We ran r²SCAN+rVV10 on SrF2(111) deposited on GaAs(111)A, lattice match 3 and found that its work of separation W_sep is 0.624 J m-2, its shortest nearest-neighbour distance across the interface is 2.18 angstrom and its interface dipole is -1.18 eV. We ran r²SCAN+rVV10 on CuRhO2(01-12) deposited on InP(100) and found that its shortest nearest-neighbour distance across the interface is 2.12 angstrom and its interface dipole is -0.224 eV. We ran r²SCAN+rVV10 on BaNiO3(11-20) deposited on AlN(10-10), lattice match 2 and found that its work of separation W_sep is 1.73 J m-2, its shortest nearest-neighbour distance across the interface is 1.50 angstrom and its interface dipole is -0.181 eV. When P63/mmc Ru(0001) on F-43m CdTe(110) is calculated with r²SCAN+rVV10 with HSE06 band edges (remark: this method failed a lab check: a barrier's change between two metals on one substrate), the Schottky barrier Φ_n is -0.145 eV and the Schottky barrier Φ_p is 1.44 eV. When Sc2Se3(001) deposited on CaCN2(01-12) is calculated with r²SCAN+rVV10, the work of separation W_sep is 1.01 J m-2, the shortest nearest-neighbour distance across the interface is 2.42 angstrom and the interface dipole is 1.96 eV. We ran r²SCAN+rVV10 on BaO(100) deposited on KMgF3(100) and found that its work of separation W_sep is 1.95 J m-2, its shortest nearest-neighbour distance across the interface is 2.04 angstrom and its interface dipole is -1.22 eV. When BaMg2P2(10-11) deposited on BaMg2Sb2(0001) is calculated with r²SCAN+rVV10, the work of separation W_sep is 0.772 J m-2, the shortest nearest-neighbour distance across the interface is 2.50 angstrom and the interface dipole is -0.949 eV. When the Sr-terminated SrHfO3(010) (orthorhombic perovskite type)–Au(111) interface is calculated with r²SCAN+rVV10, the metal–substrate distance is 2.76 angstrom.